DFT results

compound	symmetry	theory	ΔEf [eV/atom]
Pt5Cu4Ga	P4/mmm	r²SCAN	-0.27
Ag3TeSe3Br	R3m	r2SCAN+rVV10	-0.15